First-principles data

According to HSE06-D3(BJ) on r2SCAN+rVV10 geometries, a parallel bilayer of BN in Ab Ab stacking (layers pressed together at 4 GPa, registry given from bottom to top, anions as capital letters) (remark: not checked against measurements; sensitive to the layer spacing, which this method didn't relax) has an energy (enthalpy) relative to Ab Bc stacking of 57.16 meV per unit cell. According to G0W0@r2SCAN + r2SCAN relaxation energies, silicon substituting for fluorine (Si$_\text{F}$) in rhombohedral yttrium oxide fluoride in R$\bar{3}$m (remark: a charge may not be stable; the host's gap may be too narrow; the carriers probably lie mostly on the host's atoms; not converged with the cell's size; not checked against measurements) has an ε(2−/3−) − E$_{v}$ of 6.13 eV.